First-principles data

O2Pd in P-3m1 was studied in r2SCAN+rVV10 and r2SCAN, where its ν of the strongest IR band equals 540 1/cm, its band strength A of the most intense IR absorption equals 1980 km/mol, its sum of infrared (IR) band intensities equals 2013 km/mol and its frequency of the highest polar LO mode equals 638 1/cm.

FeLaO6SnZn in Pc was studied in r2SCAN+U and HSE06, where its ν of the strongest IR band equals 371 1/cm, its band strength A of the most intense IR absorption equals 1078 km/mol, its sum of infrared (IR) band intensities equals 8802 km/mol and its frequency of the highest polar LO mode equals 763 1/cm.

BaCuO2(O2) in P-1 was studied in r2SCAN and HSE06, where its ν of the strongest IR band equals 670 1/cm, its band strength A of the most intense IR absorption equals 557 km/mol, its sum of infrared (IR) band intensities equals 1797 km/mol and its frequency of the highest polar LO mode equals 1157 1/cm.

Within DFT (r2SCAN), As2Ga5PS3 in Pmm2 is found to have a ν of the strongest IR band of 268 1/cm, a band strength A of the most intense IR absorption of 616 km/mol, a sum of infrared (IR) band intensities of 3356 km/mol and a frequency of the highest polar LO mode of 435 1/cm.

PdP3O9 in P-1 was studied in r2SCAN and HSE06, where its ν of the strongest IR band equals 924 1/cm, its band strength A of the most intense IR absorption equals 1987 km/mol, its sum of infrared (IR) band intensities equals 12670 km/mol and its frequency of the highest polar LO mode equals 1283 1/cm.

Within DFT (r2SCAN), Ag2Nb4O11 in R3c is found to have a ν of the strongest IR band of 156 1/cm, a band strength A of the most intense IR absorption of 3237 km/mol, a sum of infrared (IR) band intensities of 30934 km/mol and a frequency of the highest polar LO mode of 868 1/cm.

ZnCrSF5 in P1 was studied in r2SCAN+U and HSE06, where its ν of the strongest IR band equals 539 1/cm, its band strength A of the most intense IR absorption equals 498 km/mol, its sum of infrared (IR) band intensities equals 2223 km/mol and its frequency of the highest polar LO mode equals 650 1/cm.

cristobalite-like GeSe2 in I-42d was studied in r2SCAN+rVV10 and r2SCAN, where its ν of the strongest IR band equals 265 1/cm, its band strength A of the most intense IR absorption equals 288 km/mol, its sum of infrared (IR) band intensities equals 532 km/mol and its frequency of the highest polar LO mode equals 305 1/cm.

AgF6MgNi in C2/c was studied in r2SCAN+U and PBEsol+U, where its ν of the strongest IR band equals 414 1/cm, its band strength A of the most intense IR absorption equals 503 km/mol, its sum of infrared (IR) band intensities equals 2288 km/mol and its frequency of the highest polar LO mode equals 546 1/cm.

CaLaAgTe3 in P21/m was studied in r2SCAN+rVV10 and r2SCAN, where its ν of the strongest IR band equals 164 1/cm, its band strength A of the most intense IR absorption equals 276 km/mol, its sum of infrared (IR) band intensities equals 1297 km/mol and its frequency of the highest polar LO mode equals 214 1/cm.

AuCl4Rb in C2/c was studied in r2SCAN+rVV10 and r2SCAN, where its ν of the strongest IR band equals 348 1/cm, its band strength A of the most intense IR absorption equals 105 km/mol, its sum of infrared (IR) band intensities equals 307 km/mol and its frequency of the highest polar LO mode equals 361 1/cm.

AgF4LiO4V2 in P2/c was studied in DFT (r2SCAN), where its ν of the strongest IR band equals 682 1/cm, its band strength A of the most intense IR absorption equals 1491 km/mol, its sum of infrared (IR) band intensities equals 8171 km/mol and its frequency of the highest polar LO mode equals 979 1/cm.